Calculated properties

1. Hf2ZrTiS8 (space group I-4, No. 82): DFT (PBE) (remark: doubtful) me* 2.62 mₑ
2. Al3GaO6 (space group R-3, No. 148), -2% biaxial strain in the (0001) plane: DFT (PBEsol) me* 0.41 mₑ
3. LiZn2InS4 (space group I-42m, No. 121), at 0.5 GPa: r2SCAN meta-GGA me* 0.25 mₑ
4. SnSi5C6 (space group C2, No. 5): DFT-LDA me* 0.29 mₑ
5. brownmillerite Sr2In2O5 (space group Ima2, No. 46): DFT (PBE) me* 0.28 mₑ
6. Zn4Te2SSe (space group P1, No. 1): DFT (PBEsol) me* 0.10 mₑ
7. Sr2TiHfO6 (space group Amm2, No. 38): LDA+U (remark: doubtful) me* 1.50 mₑ
8. GaBiO4 (space group P3121), -1.5% biaxial strain in the (0001) plane: r2SCAN meta-GGA me* 0.41 mₑ
9. cesium copper trichloride (space group C2221, No. 20), -0.5% biaxial strain in the (001) plane: DFT (PBEsol) me* 3.51 mₑ
10. In2AlN3 (space group Cmc21, No. 36), +2.25% biaxial strain in the (100) plane, other dimensions held: DFT (PBEsol) me* 0.08 mₑ
11. Ba3Sn2TiO9 (space group P4/mmm), +1.6% biaxial strain in the (100) plane, other dimensions held: r2SCAN meta-GGA me* 0.25 mₑ
12. Sb2SeTe2, two-dimensional crystal: DFT (PBEsol) me* 0.10 mₑ
13. Y2Hf2O5Se2 (space group I4/mmm, No. 139), at 4 GPa: r2SCAN meta-GGA me* 0.51 mₑ
14. CsRbCl2 (space group P-3m1, No. 164): DFT (PBE) me* 0.42 mₑ
15. Mg2CdHg2Se5 (space group I-4m2, No. 119): DFT-LDA me* 0.05 mₑ
16. HfZrGe2O8 (space group I-4, No. 82), +1.5% biaxial strain in the (001) plane: DFT (PBE) me* 0.87 mₑ